DFT results

a-SiO2 slab with 4.1 surface OH per nm², reaction OH* + MeSH → SMe* + H2O (MeSH = methanethiol), 1.45 nm² cell, gas at 10 Pa by transition-state theory on optB88-vdW//r2SCAN+rVV10 (remark: r2SCAN+rVV10 missed its lab check on sticking probabilities; one patch of a glass that a learned potential made; the reference surface relaxed to a lower form; the slab has a lower form) → log10(k_−1/s⁻¹) for the reverse step at 250 °C 3.8, log10 of the reaction probability at 250 °C -15.2